Formula	Symmetry	System	Theory	Remark	Result
chromium molybdenum nitride CrMoN<sub>2</sub>	#164	-1% biaxial strain in the (0001) plane	PBEsol	-	(0001) out-of-plane strain 0.536 %
cobalt molybdenum vanadium phosphide Co<sub>2</sub>MoVP<sub>4</sub>	#187	+3% uniaxial strain along [0001]	LDA	-	lattice parameter a 3.202 angstrom; c 11.24 angstrom; theoretical density 6.466 g/cc; mean distance to the closest neighbouring atom 2.274 angstrom; shortest Mo–X distance (X in the first shell) 2.452 angstrom; first-shell Mo bond distance (max.) 2.817 angstrom
In3Sn	Cmmm	+1.5% biaxial strain in the (010) plane	PBE	doubtful	mean carrier speed at the Fermi energy 9.504 10⁵ m/s
GeSb<sub>2</sub>Se<sub>4</sub>	-	2D sheet	LDA	doubtful	ionization energy 5.68 eV